Simulation summary

crystal	space group	case	functional	remark	result
CoSi2	Fm-3m	Cl on Si's site	PBEsol + defect scattering theory	not checked against measurements	Δρ$_0$/c in the dilute limit 10.2 μΩ cm per at.%
Bi on In's site in free-standing monolayer InSe	-	-	hybrid DFT (HSE06)	such sites, shapes and spins missed their lab check	net spin magnetic moment (q = 0) 0.0 μB; d(Bi–Se) to the nearest neighbour at q = 0 2.82 Å; q$_{Bader}$(Bi), charge state 0 0.79 e; net spin magnetic moment (q = -1) 1 μB; d(Bi–Se) to the nearest neighbour at q = -1 2.87 Å; q$_{Bader}$(Bi), charge state -1 0.51 e
the reaction CH3F* → CH3* + F* on Ni-terminated δ-Ni2Si(100) (axes b < a < c)	-	-	harmonic transition-state theory on optB88-vdW//rev-vdW-DF2	the same calculation in rev-vdW-DF2 missed its lab check on barriers	200 °C forward rate constant, log10(k/s⁻¹) 0.4; 300 °C forward rate constant, log10(k/s⁻¹) 2.4; 400 °C forward rate constant, log10(k/s⁻¹) 3.8; log10 of the reverse rate constant in s⁻¹ at 300 °C, per site at unit coverages -8.1; log10 γ at 300 °C, γ = reaction probability per gas-surface collision -9.1
wurtzite Ga0.75Sc0.25N with La on 4.17% of the cation sites	-	stress-free, one quasi-random Ga34Sc12La2N48 cell, lowest unconstrained path found for polarization reversal in 48 formula units	r²SCAN+rVV10	not checked against measurements	polarization reversal barrier 87.3 meV per formula unit
amorphous Al$_2$O$_3$ layer between (110)-oriented molybdenum electrodes with an additional 6.2 oxygen atoms per square nanometre	-	Al atom (bonded to 4 O at 1.72 to 1.83 Å; 5.0 Å into the amorphous Al2O3 from the electrode's outer plane) in a stack	PBEsol ΔSCF on r²SCAN geometries	atoms' shifts narrowly missed their lab check; one small model of the interface; the stack has a lower, rebuilt form; the oxide's binding energies are probably too high	Al 2p XPS peak position in binding energy (E$_F$ = 0, calibrated to one measured peak) 75.17 eV
a shorted capacitor of polar (Pca21) Hf0.5Zr0.5O2 (001) between Mo(110) electrodes	-	8 cation planes thick, ordered alloy, bcc Mo strained to fit the film, abrupt single-domain model, polarization counted from cubic fluorite, polarized from bottom to top, with one O vacancy between cation planes 6 and 7 from the bottom, on a site that is fourfold in the bulk, one per 79 Å², neutral cell, planes counted from the interface that the polarization points away from	r²SCAN+rVV10	not checked against measurements	g(E$_F$) for cation layer 7 0.0078 per eV per cation; g(E$_F$) for cation layer 8 0.16 per eV per cation
wurtzite GaN alloyed with Sc at 16.7% of the cation sites	-	(0001) film, ε$_{xx}$ = ε$_{yy}$ = -2%, single SQS cell (Ga$_{40}$Sc$_8$N$_{48}$)	r²SCAN+rVV10	-	V/N$_{cation}$ 22.94 Å^3; lattice parameter ratio c/a 1.663; mean u parameter 0.3738; mean in-plane stress (tensile positive) -8.0 GPa
zb-GaN:Gd with Gd on 16.7% of cation sites	-	zero stress, one Ga$_{40}$Gd$_8$N$_{48}$ special quasirandom structure (SQS)	DFT (r2SCAN)	the same calculation in HSE06 missed its lab check; 4f levels left out	calculated band gap (counting any defect levels) 2.15 eV
H_i in amorphous InGaZnO$_4$ generated with a cooling rate of 270 K/ps	-	-	DFT (r2SCAN)	a learned potential made the glass; not checked against measurements; some of its traps are shallow in r2SCAN, and may ionise in a larger cell	standard deviation across sites of the energy of a hydroxyl next to two trapped electrons relative to the hydride in charge state -1 0.40 eV
amorphous Al$_2$O$_3$ surface with an OH density of 7.2 nm⁻²	-	reaction C5H9O2* + H2 → tBuCOOH + H* at a full inhibitor layer of pivalic acid (bound by tBuCOOH + OH* → C5H9O2* + H2O; 3.6 per nm²), in-plane cell area 1.11 nm², pressure of the gas 10 Pa	transition-state theory on ωB97M-V//r²SCAN+rVV10	r2SCAN+rVV10 missed its lab check on layers' densities and losses; a higher saddle may lie on the way; one patch of a glass that a learned potential made; the slab has a lower form	activation energy of the reaction from the adsorbed state, from the local Arrhenius slope at 250 °C 1.25 eV; log10[k(250 °C)/s⁻¹] for the adsorbed precursor state reacting -3.0; log10(k_−1/s⁻¹) for the reverse step at 250 °C 9.4; log10 of the reactive sticking probability at 250 °C -18.5
baddeleyite (zirconium(IV) oxide)	-	diffusion of Zr-site Si via Zr vacancies, path: the lowest for long-range travel within one plane, charge -4	hybrid DFT (HSE06)	a rival form or path lies close; not checked against measurements	lowest principal component of the activation elastic dipole tensor, transition state minus the orientation average of the ground state (positive if the crystal expands) -28.5 eV; second-largest eigenvalue of the migration dipole tensor P$_{sad}$ − ⟨P$_{gs}$⟩, ground state averaged over its orientations, positive sign for dilation -15.7 eV; largest eigenvalue of ΔP$_{ij}$ = P$_{ij}$(saddle) − ⟨P$_{ij}$(ground state)⟩ averaged over orientations (positive for lattice expansion) 0.9 eV
InTaS$_2$	P6$_3$/mmc, #194	relaxed using the r2SCAN functional	PBEsol + Boltzmann transport with a constant relaxation time	the same calculation in r2SCAN missed its lab check on Hall coefficients for a constant mean free path; without dispersion, so weakly bound layers or chains may lie too far apart; so anisotropic that a polycrystal's value can lie far from the mean	ordinary low-field Hall coefficient R$_H$ for B ∥ a at 295 K (negative for electrons) 1.63 ×10⁻¹⁰ m³/C; ordinary Hall resistivity per unit field ρ$_H$/B at 295 K for weak B along c (negative for electron-like conduction) -3.03 ×10⁻¹⁰ m³/C; directional mean of the ordinary Hall coefficient for ω$_{cτ}$ ≪ 1 at 295 K (R$_H$ < 0 for electrons) 0.075 ×10⁻¹⁰ m³/C
3C-SiC	F-43m	Cd on Si's site, charge -2, no free-carrier scattering, 1e20 defects/cm³	r²SCAN + T-matrix and Boltzmann transport	this method missed its lab check on dopants that give free carriers; the defect's scattering is probably a little low	average inverse phonon lifetime due to defects at 2 THz 1.2 ns⁻¹; average inverse phonon lifetime due to defects at 3 THz 19 ns⁻¹; average inverse phonon lifetime due to defects at 4 THz 680 ns⁻¹; average inverse phonon lifetime due to defects at 6 THz 66 ns⁻¹; average inverse phonon lifetime due to defects at 8 THz 68 ns⁻¹; average inverse phonon lifetime due to defects at 12 THz 90 ns⁻¹
amorphous Ga2O3	-	O atom (bonded to 3 Ga at 1.83 to 1.95 Å), defect-free, quenched sample 2	DFT (r2SCAN)	such values missed their lab check; a learned potential made the glass	nuclear quadrupole coupling constant C_Q of ¹⁷O 6.82 MHz; quadrupolar asymmetry parameter η$_Q$ 0.32
NO* → N* + O* on Al-terminated RuAl(100)	-	-	rev-vdW-DF2	this method missed its lab check	transition-state energy relative to the adsorbed reactant 0.02 eV
Al segregant at the N-terminated Ir(111)/TiN(111) coincidence interface	-	energetically preferred site, 1.02 nm² of interface per solute atom, 16:13 surface cells matched at 13.9°, mismatch strain of 0.8% and 0.8% taken up by TiN	DFT (r2SCAN)	an idealized interface, with no sites tried inside the TiN	d$_{min}$(Al-N) at the Al solute 1.89 Å; d$_{min}$(Al-Ir) at the Al solute 2.52 Å; q$_{Bader}$ of the Al solute 2.28 e; Voronoi polyhedral volume of the Al solute atom 15.6 Å^3
gaseous Mn(CO)	-	name: carbonylmanganese	r²SCAN-D4//ωB97X-D3(BJ)	not checked against measurements	ionisation energy (vertical) 6.93 eV; EA_adiab 0.98 eV; vertical photodetachment energy of the anion 0.76 eV
gaseous BiCl3⁻	-	doublet, anion of: bismuth trichloride	ωB97X-D3(BJ)	-	minimum Bi–Cl distance between central atom and ligand 2.486 Å; longest Bi–Cl distance from the central atom to a ligand 2.662 Å; Cl-Bi-Cl bond angle (min.) 100 °; ∠(Cl–Bi–Cl)_max 160 °
bare Mo(110) surface	-	F atom (in F5W; bonded to W, and to Mo of the surface; one of 4 alike) of the adsorbed product of the step WF6 → WF5* + F*, adsorption density 0.89 nm⁻²	RPBE ΔSCF on r²SCAN+rVV10 geometries	its lab check passed, but had no case like this; the product may have lower forms	BE(F 1s) relative to the Fermi edge with single-line experimental calibration 684.65 eV
rock-salt MgO supercell with 4 of its 16 Mg atoms replaced by Be	-	one quasi-random supercell, film orientation: (001), lattice clamped to: VN, film space group: P1	r²SCAN+rVV10	not checked against measurements	O contribution to the valence band maximum 0.97; O character of the CBM 0.50; Mg character of the CBM 0.32; Be character of the CBM 0.17
β-trisilicon tetranitride	-	O on the N site, site: N 2c (3-fold axis), charge state: -1, 1E20 defects/cc, w/o free-carrier scattering, directional avg.	r²SCAN + T-matrix and Boltzmann transport	this method missed its lab check on dopants that give free carriers; this method makes the pure crystal's conductivity far too high	κ$_L$ (300 K, defect mass perturbation only) 203 W/(m·K)
pristine Ru(0001)	-	reaction Ru(acac)2(CO)2 → Ru(acac)2(CO)* + CO* (Ru(acac)2(CO)2 = bis(acetylacetonato)dicarbonylruthenium) at a full inhibitor layer of aniline (bound by aniline → C6H6N* + ½ H2; 1.9 per nm²), less one molecule per cell,, in-plane cell area 1.57 nm², pressure of the gas 10 Pa	transition-state theory on r²SCAN+rVV10	not checked against measurements; with estimated vibrations	activation energy of the reaction from the adsorbed state, from the local Arrhenius slope at 250 °C 0.15 eV; log10 of the frequency factor for reaction of the adsorbed molecule in s⁻¹ at 250 °C 13.1; log10[k(250 °C)/s⁻¹] for the adsorbed precursor state reacting 11.7; log10(k_−1/s⁻¹) for the reverse step at 250 °C 7.3; log10 of the reactive sticking probability at 250 °C 0.0
the gas-phase dissociative ionization e⁻ + GaHF2 → GaF2⁺ + H + 2 e⁻	-	-	r²SCAN-D4//ωB97X-D3(BJ)	not checked against measurements	thermochemical threshold E$_{th}$(0 K) 12.66 eV
clean cobalt (0001) surface	-	ordered monolayer of the amine C4H11N (R-NH2 → RNH2*, R = butyl), molecular coverage 4.76 nm⁻², 1 per periodic cell	optB88-vdW on rev-vdW-DF2 geometries	not checked against measurements; noisy by about 0.05 eV	work function of the unfunctionalized surface 5.24 eV